DFT results

Formula & Symmetry & Case & Theory & Remark & Result & experiment \\
\hline
Ge5Si & P3m1 & -0.8% uniaxial strain along [0001] & PBEsol on HSE06 bands with spin–orbit coupling & doubtful & hole mobility μ$_h$ at 300 K (averaged over directions) 2534 cm2/V·s; μ$_h$ along the stress axis at 300 K 4980 cm2/V·s; average hole mobility perpendicular to the stress at 300 K 1312 cm2/V·s & - \\
AgAlSe2 & P-4m2 & +2.4% biaxial strain in the (001) plane & M06-SX & - & computed min. direct gap 1.895 eV & unstrained AgAlSe2 (chalcopyrite, I-42d): band gap 2.55 eV \\
ZnIn2SnP4 & I-42m & - & MGGAC & - & computed energy gap 1.79 eV & - \\
AlAg$_2$ & Cmcm, No. 63 & - & DFT-PBEsol & - & atomic volume 16.1 Å^3/atom & - \\
ZnCaOSe & P6$_3$mc, No. 186 & - & PBEsol+D3 & - & elastic stiffness c13 49.19 GPa; elastic stiffness c33 95.32 GPa; elastic stiffness c44 32.95 GPa; ν (Hill average) 0.308; polycrystalline longitudinal elastic wave velocity v$_l$ 5.043 km s⁻¹; transverse sound velocity v$_t$ of the polycrystalline aggregate 2.658 km s⁻¹ & - \\
Cd$_6$TeS$_5$ & Cm, No. 8 & - & rVV10 & - & bulk modulus 19 GPa & - \\
CdPbSTe & R3m, No. 160 & - & DFT-PBEsol & without LO-TO splitting & highest-frequency Γ mode without LO–TO splitting 227 cm⁻¹ & - \\
SrTiF6 & Fm-3m & - & DFT-PBEsol & doubtful & CBM effective mass 4.94 m_e & - \\
TlZr$_4$Sc & Cmmm, No. 65 & - & HSE12s & - & atomic volume 23.4 Å^3/atom & - \\
WCa$_3$O$_6$ & C2/m, No. 12 & - & AK13 & doubtful & CBM effective mass 1.53 m_e & - \\
Ag$_3$PS$_4$ & I$\bar{4}$2m, No. 121 & - & PET-OMAD-S (machine-learned potential) & without LO-TO splitting & highest-frequency Γ mode without LO–TO splitting 478 cm⁻¹ & - \\
AuNa$_3$I$_2$ & I4/mmm, No. 139 & - & DFT (LDA) & - & atomic volume 28.6 Å^3/atom & - \\